InGaZnO4 quenched into the amorphous state at 270 K ps⁻¹, Ga atom (with a share of the trapped electrons; neighbours O at 1.92, 1.93, 1.93 and 1.98 Å; nearest metal Ga at 2.78 Å; 1.87 Å from the defect) at an O vacancy (charge 0; the missing O was bonded to 1 In, 1 Ga and 2 Zn; nearest metals Zn at 1.8 Å, Ga at 1.9 Å, In at 2.0 Å, Zn at 2.5 Å and Zn at 3.7 Å) by HSE06 ΔSCF on r²SCAN geometries (remark: not checked against measurements; a learned potential made the glass) -> core-level Ga 2p binding-energy shift (relative to its element's mean in the defect-free film) -0.43 eV
the transition state of the gas-phase abstraction ZnCl2 + SiCl3 → ZnCl + SiCl4, doublet path by ωB97X-D3(BJ) -> magnitude of the imaginary frequency 72 cm-1, Zn-Si distance (additional bond between the two reactants) 2.50 Å, Zn-Si Mayer bond order (additional bond between the two reactants) 0.50, total Hirshfeld charge on the first reactant's atoms 0.06 e, net spin population on the first reactant's atoms 0.53
ZrCp(NMe2)3 adsorbed on bare Mo(110), coverage 0.89 per nm², intact by vdW-DF2 (remark: the same calculation in r2SCAN+rVV10 missed its lab check) -> adsorption energy (negative if bound) -1.58 eV
the reaction Ta(NH)Cl5* → TaCl5* + NH* on N-terminated ε-TaN(10-11) by harmonic transition-state theory on rev-vdW-DF2 (remark: this method missed its lab check on barriers; further bonds break past the saddle) -> log10 of the forward rate constant in s⁻¹ (200 °C) -3.8, log10 of the forward rate constant in s⁻¹ (300 °C) -0.7, log10 of the forward rate constant in s⁻¹ (400 °C) 1.4, log10 of the backward rate constant in s⁻¹ (300 °C, per site at unit coverages) -12.7
N on O's site in amorphous In2O3, at an O site originally bonded to In at 2.02 Å, In at 2.10 Å, In at 2.16 Å, Fermi level at the conduction band minimum, against ½N2 and ½O2 by DD-PBE0 (remark: a learned potential made the glass; not checked against measurements, and a related check on crystals missed; a single hole may be bound too weakly; one site in one model) -> formation energy (charge 0) 4.56 eV
polar orthorhombic (Pca21) HfO2 with Si on 6.25% of the cation sites, (001) film at +1% biaxial strain, one quasi-random Hf30Si2O64 cell by r²SCAN+rVV10 (remark: the polar phase is strongly distorted) -> mean Born effective charge of Si 4.21 e, mean Born effective charge of Hf 5.18 e, mean Born effective charge of O -2.56 e
ferroelectric LiNbO3 (R3c), Al on Li's site by r²SCAN with HSE06 band edges + a polaron self-interaction correction -> zero phonon line (hole capture at charge +1) 4.41 eV, relaxation energy (hole capture at charge +1) 0.60 eV, mean phonon energy (hole capture at charge +1) 82 meV, lower bound on the Huang Rhys factor (hole capture at charge +1) 7.2, classical barrier to nonradiative capture (hole capture at charge +1) 6.13 eV, emission width at 300 K (hole capture at charge +1) 0.54 eV
monoclinic hafnium oxide, S incorporated on the O sublattice, charge +3, spin 1/2, on the O site with 3 Hf at a mean 2.08 Å, about C1 symmetry, nucleus: Hf with 7 O at 2.09 to 2.25 Å and 1 S at 2.61 Å, 2.61 Å from the atom with the most spin by PBEsol on HSE06 geometries (remark: this charge is never the stable one) -> net spin on the atom (in its Voronoi cell) 0.004 electrons